Computed values

formula & space group & case & functional & remark & result \\
\hline
Au$_3$Cu$_5$Sn$_8$ & No. 6 & - & PBEsol & - & shortest distance from Au to its first shell of neighbours 2.572 Å; longest distance from Au to its first shell of neighbours 2.893 Å \\
Mo$_6$IrAu & No. 200 & +3% (110) biaxial strain, out-of-plane dimension fixed & PBE & doubtful: the k-mesh, or the interpolation on it, may be too coarse & shortest distance from Au to its first shell of neighbours 2.868 Å \\
Au$_5$Cu$_3$Sn$_8$ & No. 10 & - & PBEsol & - & shortest distance from Au to its first shell of neighbours 2.558 Å; longest distance from Au to its first shell of neighbours 2.903 Å \\
Mg$_4$AuBi$_2$Sb$_3$ & No. 6 & - & PBE & - & shortest distance from Au to its first shell of neighbours 2.652 Å; longest distance from Au to its first shell of neighbours 2.767 Å \\
AuInSn & No. 8 & - & LDA & - & shortest distance from Au to its first shell of neighbours 2.800 Å; longest distance from Au to its first shell of neighbours 2.868 Å \\
AuBiTe2O8 & P2 & - & PBEsol & doubtful: the cell's symmetry or starting geometry may have kept it from a lower structure & shortest distance from Au to its first shell of neighbours 2.061 Å; longest distance from Au to its first shell of neighbours 2.061 Å \\
Au$_3$Ag$_4$In$_5$ & No. 8 & - & r2SCAN & - & shortest distance from Au to its first shell of neighbours 2.736 Å; longest distance from Au to its first shell of neighbours 3.094 Å \\